As1 Ba4 Br5 (Immm), (1 0 0) slab, 9.7 Å film by r²SCAN -> ionization energy 3.19 eV
Ca1 Ge1 Mg1 (Pnma), (1 0 0) slab, 11.1 Å film by r²SCAN+rVV10 -> ionization energy 2.11 eV
Hf1 In2 O5, slab cut parallel to the (001) plane, about 11 Å thick (on the ordered crystal's own axes), with Ga for the outermost In by rev-vdW-DF2 -> ionization energy 7.10 eV
As3 Ga5 N1 P1 (Cm), (0 1 0) slab, 7.6 Å film by WC -> ionization energy 5.14 eV
ordered Mg0.5Cd0.5Te (C2/m), (0 1 0) slab, 8.4 Å film by GGA-PBEsol -> ionization energy 4.78 eV
ordered SrZr0.5Ti0.5O3 (I4/m), (1 0 0) slab, 11.2 Å film by HSE -> ionization energy 7.10 eV
Al2 As1 B2 N3 (Cm), (0 1 0) slab, 5.3 Å film by HSE -> ionization energy 5.74 eV
Au1 Cd1 K1 S2 (P2/c), (0 1 0) slab, 10.7 Å film by r²SCAN -> ionization energy 5.15 eV
O6 Sn1 Sr1 Te1 (P312), (11-20) slab, 10.7 Å film by SCAN -> ionization energy 7.09 eV
Hf1 Pt1 Se3 Te1 (Cm), free-standing 2D crystal, 1 layer by r²SCAN+D3(BJ) (remark: doubtful) -> ionization energy 4.70 eV
silicon monotelluride, free-standing 2D crystal by mTASK -> ionization energy 4.58 eV
ordered Ga0.2Al0.8As0.6Sb0.4 (I-4m2), (1 0 0) slab, 6.2 Å film by HSE -> ionization energy 5.33 eV
F6 Mg1 Mo1 (C2/m), free-standing 2D crystal, 2 layers by r²SCAN+D3(BJ)-ATM -> ionization energy 6.58 eV
Sr2FeNbO6 (P21/c), (010) surface, 8.3 Å film by r²SCAN (remark: not the ground state) -> ionization energy 5.24 eV
LiBeAs (P63mc), (11-20) surface, 9.6 Å film by HSE -> ionization energy 4.34 eV
PtSe2Br2 (C2/m), sheet, 2 layers by optB88-vdW -> ionization energy 6.16 eV